Calculated properties

rev-vdW-DF2//r2SCAN+rVV10 predicts that the etch step (*O)3Si(OH) + HF(g) → (*O)3SiF + H2O(g) (HF replacing OH, with a neighbouring group of the surface as the proton's relay) on amorphous SiO₂ surface bearing 4.1 OH per square nanometre (initial Si site coordination: 4 O at 1.59/1.61/1.64/1.65 Å, A_cell = 1.45 nm²) (remark: not checked against measurements; one patch of a glass that a learned potential made; one site of one small amorphous model; the surface is metastable, as it has a lower form) has an adsorption energy before reaction (negative if bound) of -0.74 eV, a reaction energy (from the separated reactants to the separated products) of -0.30 eV, a reaction energy (from the separated reactants to the adsorbed products, before desorption) of -0.32 eV and a desorption energy of the gaseous product of 0.02 eV.
RPA on r2SCAN's orbitals gives an extra Al atom in organosilicate glass (SiCOH) with CH2 as a quarter of its bridges (charge +1, mean over cells) (remark: not checked against measurements; the glass is a bond-switching model; an electronic state is unsure; from 1 of 3 cells) a change from r2SCAN in the barrier to migrate 10 Å from its lowest site of 0.14 eV.
ωB97X-D3(BJ) gives gaseous Rh(CH3C(O)CHC(CH2)O)(C2H4)2 a dipole moment of 1.66 D.
CCSD(T)//ωB97X-D3(BJ) predicts that the dissociative attachment process e + CH₂ClBr → Cl + CH₂Br⁻ in the gas phase (remark: not checked against measurements) has a thermochemical threshold energy at 0 K of 2.43 eV.